crystal & space group & system & theory & remark & result \\
\hline
hexagonal MoSi$_{2}$ & - & H substituting for Si & HSE06 + a hydrogenic model with r²SCAN's band mass & an unsure finite-size correction; a less sure level; this method missed its lab check & (−/2−) defect level above the top of the valence band 0.00 eV; (−/2−) defect level below the bottom of the conduction band 0.54 eV; (2−/3−) defect level above the top of the valence band 0.02 eV; (2−/3−) defect level below the bottom of the conduction band 0.51 eV \\
GeSi$_{3}$ & P$\bar{4}$m2, No. 115 & Cd substituting for Si, ordered alloy, 2g site coordinated by 2 Si and 2 Ge, mean distance 2.38 Å & G0W0 from r²SCAN + r²SCAN relaxation energies & a charge may not be stable; not converged with the cell's size; not checked against measurements & (−/2−) defect level above the top of the valence band 0.84 eV \\
Al$_{7}$GaN$_{8}$ & Cm, No. 8 & Cd substituting for Ga, alloy with an ordered atomic arrangement & DD-RSH-CAM & a lower state may be missing; this method missed its lab check & (+/0) defect level above the top of the valence band 0.95 eV; (+/0) defect level below the bottom of the conduction band 5.04 eV; (0/−) defect level above the top of the valence band 1.54 eV; (0/−) defect level below the bottom of the conduction band 4.45 eV \\
free-standing InSe monolayer with an Al adatom & - & - & r²SCAN+rVV10+SOC & a shallow level, mostly set by the cell's size; depends on the cell's size; the same atoms are lower as another defect; such values missed their lab check & (+/0) defect level above the top of the valence band 1.69 eV; (+/0) defect level below the bottom of the conduction band 0.36 eV; absolute (+1/0) transition level (vacuum level = 0) -4.55 eV \\
zinc-blende GeSi & - & H interstitial defect & r²SCAN with HSE06 band edges & - & (+/−) defect level above the top of the valence band 0.49 eV; (+/−) defect level below the bottom of the conduction band 0.60 eV \\
InGaZnO4 & P2/m & Au on Ga's site, with its cations ordered, in its lowest form at each charge & hybrid DFT (HSE06) & not checked against measurements & (+/0) defect level above the top of the valence band 0.71 eV; dε(+1/0)/dP, referenced to the VBM -7 meV/GPa; d[E$_{C}$ − ε(+1/0)]/dP 30 meV/GPa \\
B-Ta2O5 & C2/c & Er on Ta's site & DD-RSH-CAM & 4f levels left out & (0/−) defect level above the top of the valence band 1.61 eV; (0/−) defect level below the bottom of the conduction band 4.04 eV; (−/2−) defect level above the top of the valence band 2.06 eV; (−/2−) defect level below the bottom of the conduction band 3.60 eV \\
Ta3N5 & Cmcm & interstitial Cl & DD-RSH-CAM & a lower state may be missing; this method missed its lab check & (+/−) defect level above the top of the valence band 1.01 eV; (+/−) defect level below the bottom of the conduction band 1.29 eV \\
alpha-Al$_{2}$O$_{3}$ & R$\bar{3}$c, No. 167 & Hf substituting for Al & DD-RSH-CAM & spin-orbit coupling matters here, and is left out; less sure for a partly filled d or f shell; a charge may not be stable; an unsure finite-size correction; the host's gap may be too wide; this method missed its lab check & (3−/5−) defect level above the top of the valence band 9.87 eV; (3−/5−) defect level below the bottom of the conduction band 0.11 eV \\
monoclinic HfO$_{2}$ & - & H interstitial defect paired with F substituting for O, most stable geometry for each charge state & hybrid DFT (HSE06) & the pair may not be bound; not checked against measurements & (2+/0) defect level above the top of the valence band 3.77 eV; dε(+2/0)/dP, referenced to the VBM 0 meV/GPa; d[E$_{C}$ − ε(+2/0)]/dP 1 meV/GPa \\
LiNbO3-type TaLiO$_{3}$ & - & C interstitial defect & hybrid DFT (HSE06) & a lower state may be missing; a charge may not be stable; the host's gap is unsure; this method missed its lab check & (0/−) defect level above the top of the valence band 4.31 eV; (0/−) defect level below the bottom of the conduction band 1.18 eV; (−/2−) defect level above the top of the valence band 4.47 eV; (−/2−) defect level below the bottom of the conduction band 1.02 eV \\
zinc-blende InP & F-43m & interstitial Ag & DD-RSH-CAM + a hydrogenic model with r²SCAN's band mass & a lower state may be missing; less sure for a partly filled d or f shell; this method missed its lab check & (+/0) defect level above the top of the valence band 1.45 eV; (+/0) defect level below the bottom of the conduction band 0.00 eV \\
As$_{2}$Se$_{3}$ & C2/m, No. 12 & C substituting for As, 4i Wyckoff site, 3 Se neighbours, mean distance 2.47 Å & DD-RSH-CAM & this method missed its lab check & (+/−) defect level above the top of the valence band 0.69 eV; (+/−) defect level below the bottom of the conduction band 0.24 eV \\
periclase (MgO) & - & Cl substituting for O & HSE06 + a hydrogenic model with r²SCAN's band mass & the host's gap may be too narrow; this method missed its lab check & (+/0) defect level above the top of the valence band 6.49 eV; (+/0) defect level below the bottom of the conduction band 0.05 eV \\
ZrO2 & Pca21 & interstitial N & hybrid DFT (HSE06) & a lower state may be missing; the host's gap may be too narrow; this method missed its lab check & (−/3−) defect level above the top of the valence band 3.53 eV; (−/3−) defect level below the bottom of the conduction band 1.99 eV \\
ZrHfO$_{4}$ & Cmmm, No. 65 & S substituting for O, Wyckoff 4j, CN = 2 (Hf) + 1 (Zr), ⟨d⟩ = 2.10 Å & G0W0 from r²SCAN + r²SCAN relaxation energies & the host's gap may be too narrow; not converged with the cell's size; not checked against measurements & (4+/0) defect level above the top of the valence band 1.97 eV \\
YAG (Y3Al5O12) & Ia-3d & Si on O's site & DD-RSH-CAM & the host's gap may be too wide & (4+/2+) defect level above the top of the valence band 5.13 eV; (4+/2+) defect level below the bottom of the conduction band 2.96 eV; (2+/0) defect level above the top of the valence band 5.84 eV; (2+/0) defect level below the bottom of the conduction band 2.25 eV; (0/2−) defect level above the top of the valence band 6.37 eV; (0/2−) defect level below the bottom of the conduction band 1.71 eV \\
wurtzite BeO & P6$_{3}$mc, No. 186 & P substituting for Be & hybrid DFT (HSE06) & the host's gap may be too narrow & (3+/+) defect level above the top of the valence band 4.45 eV; (3+/+) defect level below the bottom of the conduction band 5.11 eV; (−/2−) defect level above the top of the valence band 6.78 eV; (−/2−) defect level below the bottom of the conduction band 2.79 eV; (2−/3−) defect level above the top of the valence band 7.05 eV; (2−/3−) defect level below the bottom of the conduction band 2.51 eV \\
N_S point defect in suspended monolayer 1T-ZrS$_{2}$ & - & - & dielectric-dependent range-separated hybrid r²SCAN & such values missed their lab check & (+/−) defect level above the top of the valence band 0.66 eV; (+/−) defect level below the bottom of the conduction band 2.19 eV; absolute (+1/-1) transition level (vacuum level = 0) -6.84 eV \\
w-AlN & - & H interstitial defect paired with Zn substituting for Al, most stable geometry for each charge state & HSEsol & the pair may not be bound; not checked against measurements & (0/2−) defect level above the top of the valence band 4.07 eV; dε(0/-2)/dP, referenced to the VBM 0 meV/GPa; d[E$_{C}$ − ε(0/-2)]/dP 42 meV/GPa \\
nitrogen substituting for oxygen in amorphous indium gallium oxide with In:Ga = 3:1 & - & on a threefold-coordinated O site with Ga (1.81, 1.99 Å) and In (2.10 Å) neighbors in the pristine host & hybrid DFT (HSE06) & a learned potential made the glass; not checked against measurements, and a related check on crystals missed; one site in one model; includes a lasting rearrangement of the glass & (+/−) defect level above the top of the valence band 1.97 eV \\
Mo-doped Janus 2H-MoSSe monolayer, Mo on the S sublattice, free-standing & - & - & dielectric-dependent range-separated hybrid r²SCAN & such values missed their lab check & (+/0) defect level above the top of the valence band 0.86 eV; (+/0) defect level below the bottom of the conduction band 1.74 eV; absolute (+1/0) transition level (vacuum level = 0) -5.48 eV; (0/−) defect level above the top of the valence band 1.78 eV; (0/−) defect level below the bottom of the conduction band 0.81 eV; absolute (0/-1) transition level (vacuum level = 0) -4.55 eV \\
Au adatom defect in free-standing monolayer MoTe$_{2}$ (2H phase) & - & - & r²SCAN+rVV10+SOC & such values missed their lab check & (+/0) defect level above the top of the valence band 0.00 eV; (+/0) defect level below the bottom of the conduction band 1.04 eV; absolute (+1/0) transition level (vacuum level = 0) -4.95 eV; (0/−) defect level above the top of the valence band 0.89 eV; (0/−) defect level below the bottom of the conduction band 0.14 eV; absolute (0/-1) transition level (vacuum level = 0) -4.05 eV \\
Al$_{7}$ScN$_{8}$ & Cm, No. 8 & P interstitial defect, alloy with an ordered atomic arrangement & r²SCAN with HSE06 band edges & a lower state may be missing; the host's gap may be too narrow & (0/−) defect level above the top of the valence band 3.66 eV; (0/−) defect level below the bottom of the conduction band 1.69 eV \\